Formula & Space group & Case & Functional & Result \\
\hline
Rb$_{3}$LiCl$_{4}$ & R$\bar{3}$c & - & r2SCAN+rVV10 & calculated E$_{gap}$ 5.31 eV \\
Ti$_{2}$NbWC$_{4}$ & P2/m & - & linear response in r2SCAN & total EPC strength 0.86 \\
InAl$_{4}$BiSb$_{4}$ & R3m & - & HSE06+D3 & magnetic moment 0.00 μB/atom \\
SiAs$_{12}$O$_{20}$ & I$\bar{4}$ & - & DFT-HSE06 & magnetic moment 0.00 μB/atom \\
LiYMgF$_{6}$ & P312 & - & DFT-r2SCAN & formation energy -3.94 eV per atom \\
Cr$_{3}$Mn$_{2}$Cu$_{2}$Al$_{3}$Si$_{8}$ & P4/mmm & - & DFT-r2SCAN & formation energy -0.27 eV per atom \\
AlSbO4 & Cmm2 & - & DFT-r2SCAN & average volume per atom 10.2 A^3/atom \\
tantalum diboride & R$\bar{3}$m & - & isotropic Eliashberg theory in r2SCAN & isotropic Eliashberg T$_{c}$ (r2SCAN) 0.0 K \\
CdIn2GeN4 & Pmn21 & - & DFT-r2SCAN & calculated smallest direct gap 0.68 eV \\
DySc$_{2}$Ru$_{2}$Ir & P4/mmm & - & DFT-r2SCAN & average volume per atom 17.3 A^3/atom \\
Sb$_{2}$PTe$_{3}$I$_{3}$ & P31m & - & rev-vdW-DF2 & formation energy -0.15 eV per atom \\
Mo2Tc & I4/mmm & no spin & DFT-r2SCAN & crystallographic density D$_{x}$ 10.53 g/cm3; cohesive energy 5.78 eV per atom; D(E$_{F}$) 0.857 per eV per atom \\
D022 VPt$_{3}$ & I4/mmm & - & DFT-r2SCAN & crystallographic density D$_{x}$ 17.92 g/cm3; cohesive energy 5.95 eV per atom; D(E$_{F}$) 0.722 per eV per atom \\
monoclinic Na3Li2SrNbNiAs4 & Pm & - & DFT-HSE06 & calculated smallest direct gap 0.85 eV \\
Th$_{2}$CdP$_{2}$O$_{2}$ & P$\bar{4}$m2 & - & DFT-r2SCAN & magnetic moment 0.00 μB/atom \\
LaMgP$_{2}$ & P2$_{1}$/c & - & DFT-r2SCAN & bulk modulus 46 GPa \\